DFT results

acetic acid adsorbed on hydroxylated β-Ga2O3(010), with 5.8 terminal OH and 5.8 bridging OH per nm², adsorbed without dissociation, 0.73/nm² / r²SCAN+rVV10 / length of the shortest adsorbate-to-surface O-Ga bond: 2.07 Å / shortest H···acceptor distance in an O-H···O hydrogen bond from the adsorbate: 1.35 Å / largest change in O-H bond length on adsorption: 0.126 Å / largest change in C-O bond length on adsorption: -0.073 Å / largest C-C bond length change, adsorbed minus free molecule: -0.004 Å
O/GaN(0001) (top Ga atoms 3/4 OH, 1/4 H$_{2}$O), θ = 0.95 nm⁻² / r²SCAN+rVV10 (remark: the slab has an unscreened polarization field; the surface is metastable, as it has a lower form; a bond of the surface opens) / length of the shortest adsorbate-to-surface O-Ga bond: 1.81 Å / length of the shortest adsorbate-to-surface O-N bond: 1.50 Å
H$_{2}$O on unpassivated GaSb(110), adsorbed without dissociation, 0.63/nm² / r²SCAN+rVV10 / length of the shortest adsorbate-to-surface O-Ga bond: 2.17 Å / largest change in O-H bond length on adsorption: 0.015 Å
acetylacetone (enol) adsorbed on bare GaAs(110), coverage 0.74 per nm², intact / r²SCAN+rVV10 / length of the shortest adsorbate-to-surface O-Ga bond: 2.04 Å